Computed values

tetragonal intermetallic Ta$_4$Ru in I4/m, no. 87, (100) face, 7.2 Å slab by mBEEF (remark: doubtful: it includes the strain energy of another functional's geometry) => surface energy 2.81 J/m2
orthorhombic intermetallic Mn$_6$Ga$_5$Al in Cmmm, no. 65, (010) face, 5.7 Å slab by DFT-r2SCAN => surface energy 1.21 J/m2
Sr2Ti2As2OF2 in I4/mmm, (100) surface, 6.0 Å film by DFT (LDA) (remark: doubtful: it includes the strain energy of another functional's geometry) => surface energy 1.41 J/m2
AuSn2Sb in R-3m, (10-10) surface, 7.3 Å film by DFT-PBEsol => surface energy 0.45 J/m2
hexagonal Sc$_6$WSb$_2$ (scandium tungsten antimonide) in P$\bar{6}$2m, no. 189, (10$\bar{1}$0) face, 19.6 Å slab by DFT-r2SCAN => surface energy 1.04 J/m2
In3NP2 in Cmc21, (110) surface, 11.5 Å film by DFT-r2SCAN => surface energy 0.61 J/m2
orthorhombic Sc$_5$BiSe$_4$ (scandium bismuth selenide) in Immm, no. 71, (100) face, 7.8 Å slab by BEEF-vdW (remark: doubtful: it includes the strain energy of another functional's geometry) => surface energy 0.75 J/m2
L12 Pb$_3$U, (111) face, 10.9 Å slab by LDA (VWN) (remark: not the ground state; doubtful: it includes the strain energy of another functional's geometry) => surface energy 0.73 J/m2